Simulation summary

| compound | space group | system | method | remark | result |
|---|---|---|---|---|---|
| Mo1 Pt1(101) slab | P4/mmm | 6.8 Å thick | LDA | doubtful: it includes the strain energy of another functional's geometry | surface energy σ 2.7 J m⁻² |
| Co5 Cu1 Ga4(110) slab | P4/mmm | 8.0 Å thick | HSEsol | - | vacuum work function 4.3 eV |
| Ag12 Au3 Cu1 | P4/mmm | Hg atom occupying an Au lattice site (site 1 of 2), 1/6 substitution | optB88-vdW | doubtful: it includes the strain energy of another functional's geometry | energy of substitution 0.3 eV |
| ordered Zr0.75Ti0.25Te2 | C2/m | neutral vacant Te site (site 3 of 4), 24-atom supercell, elemental reference states | PET-MAD-S 1.6 (machine-learned potential) | doubtful: it includes the strain energy of another functional's geometry | E_f 2.6 eV |
| Sc2NiGa | P4/mmm | - | PBEsol | - | Debye temperature from elastic constants 376.1 K |
| InCu3O2 | Cmce | (010) surface, 11.0 Å film | GAM | - | ionisation energy 4.7 eV |
| Sc4Rh2Ga | R-3m | - | HSE06 | - | calculated band gap 0.0 eV |
| ordered Sn0.25Ge0.75(10-10) slab | R-3 | 9.0 Å thick | BLYP | doubtful | mean density of states in a window of roughly ±0.2 eV centred on E_F 0.317 states/eV per atom |
| Pt5S4Se3Te3 | P1 | Cl substituting for S (site 4 of 4), 1 in 8 | rVV10 | - | mean density of states in a window of roughly ±0.4 eV centred on E_F 0.325 states/eV per atom |
| MgScPdNi | F-43m | neutral Pd-on-Ni antisite, 32-atom cell | r2SCAN+rVV10 | - | mean density of states in a window of roughly ±0.4 eV centred on E_F 0.579 states/eV per atom |
| Mo1 O2 Sc1(11-20) slab | R-3m | 9.1 Å thick | HSE06 | doubtful: a missing or small moment may come from starting with too little spin, or none | mean density of states in a window of roughly ±0.2 eV centred on E_F 0.313 states/eV per atom |
| Cs1 O6 Te2 | Fd-3m | neutral interstitial H atom, periodic cell with 36 atoms | HSE06 | doubtful: the cells may differ in a second way, such as a distortion that only some of them made, so their differences needn't come from the stated change | mean density of states in a window of roughly ±0.4 eV centred on E_F 0.062 states/eV per atom |
| Co2 Ni1(100) slab | I4/mmm | 6.1 Å thick | PBEsol | - | surface energy σ 2.8 J m⁻² |
| Mg5 Pt3 | P-1 | neutral vacant Pt site (8-fold site), periodic cell with 32 atoms | PBEsol | - | mean density of states in a window of roughly ±0.4 eV centred on E_F 0.349 states/eV per atom |
| Ga1 Mn1 Sn1(001) slab | I4/mmm | 12.2 Å thick | HSE06 | - | calculated band gap 0.0 eV |
| As2 Ga3 P1(110) slab | Cmc2_1 | 11.6 Å thick | BEEF-vdW | doubtful: it includes the strain energy of another functional's geometry | surface energy σ 0.6 J m⁻² |
| Cd3Hg2STe4 | P1 | (010) surface, 9.0 Å film | r²SCAN | - | ionisation energy 5.5 eV |
| Au1 I3 Na1 | C2/m | - | HSE06 | - | calculated band gap 1.3 eV |
| Al1 Ga6 N7 | I-4m2 | C atom occupying a N lattice site (site 2 of 4), doped with 14.3% carbon | AK13 | doubtful: the moment doesn't fit the electron count, so bands are partly filled on this k-mesh | total spin moment per cell 0.714 μ_B; largest local magnetic moment (spin contribution) 0.380 μ_B |
| ordered Mg0.5Zn0.5O | I4_1/amd | - | PET-OMat-S (machine-learned potential) | - | V/N 10 Å³ per atom |
| Al1 Ni1 O4 Sc1 | Imma | neutral vacant Ni site, periodic cell with 28 atoms | TASK | not the ground state | total spin moment per cell 3.993 μ_B; largest local magnetic moment (spin contribution) 1.618 μ_B |
| Ge1 Pt1 Te1 | P2_13 | neutral vacant Te site, periodic cell with 24 atoms | r²SCAN | - | average outward displacement of the defect's nearest neighbors 0.070 angstrom; maximum host-atom displacement Δr_max 0.171 angstrom |
| Ti1 Zn3 Zr2 | P4/mmm | - | r²SCAN | - | mean density of states in a window of roughly ±0.2 eV centred on E_F 0.303 states/eV per atom |
| ordered AlP0.5As0.5 | P3m1 | neutral vacant As site (site 4 of 4), periodic cell with 64 atoms | r²SCAN | doubtful | total spin moment per cell 1 μ_B |
| Al5 Pt4 Rh1(110) slab | P4/m | 19.1 Å thick | optPBE-vdW | - | vacuum work function 4.6 eV |
| Ge4SSe3 | P21/m | neutral S-on-Se antisite (site 2 of 3), 32-atom cell, from the pure elements | LAK | doubtful: it includes the strain energy of another functional's geometry | E_f -0.4 eV |
| F8 Zn2 Zr1 | C2/m | - | PBEsol | - | arithmetic mean of the Voigt and Reuss shear moduli 24.18 GPa; Young's modulus (Voigt–Reuss–Hill average) 65.09 GPa; isotropic Poisson ratio (VRH) 0.346; polycrystalline P-wave velocity 4.805 km s⁻¹; polycrystalline transverse sound velocity 2.333 km s⁻¹ |
| In1 N6 Sc2 Y3(010) slab | Cmmm | 7.1 Å thick | r²SCAN | - | electron affinity (EA) 1.9 eV |
| ordered W0.5Mo4.5Ge3 | C2 | neutral interstitial N atom, periodic cell with 32 atoms | r²SCAN | - | maximum host-atom displacement Δr_max 0.285 angstrom |
| cubic Laves phase GdNi2 | - | - | HSE06 | - | largest local magnetic moment (spin contribution) 7.106 μ_B |
| Ba2 S1 | P4/nmm | - | BLYP | - | mean density of states in a window of roughly ±0.4 eV centred on E_F 0.836 states/eV per atom |
| Fe1 La2 O6 Sc1 | P-1 | neutral interstitial Li atom, periodic cell with 30 atoms | PBEsol | not the ground state | total spin moment per cell 14 μ_B; largest local magnetic moment (spin contribution) 3.798 μ_B |